Task: estimate the r²SCAN result for interstitial carbon in Tb$_{2}$MgNi$_{9}$Cu$_{3}$B$_{3}$ in #166 (remark: 4f moments left out).
Answer: change of the cell's net moment with one C atom added 0.00 μB